{"compound": "In2GaP3", "space_group": "No. 119", "method": "PBEsol", "C33 [GPa]": 106.1, "C44 [GPa]": 48.15, "isotropic Poisson ratio (VRH)": 0.279, "empirically predicted hardness H_V [GPa]": 5.594, "polycrystalline longitudinal elastic wave velocity v_l [km s⁻¹]": 5.120, "aggregate shear-wave velocity V_S [km s⁻¹]": 2.834}